| crystal | theory | reaction barrier measured from the adsorbed reactant [eV] | transition-state energy referenced to the vapor-phase reactant [eV] |
|---|---|---|---|
| H-transfer step from adsorbed CH3NC(CH3)NCH2 to the Ru(10-15) surface, CH3NC(CH3)NCH2* → CH3NC(CH3)NCH* + H* | RPBE//rev-vdW-DF2 | 1.25 | -1.07 |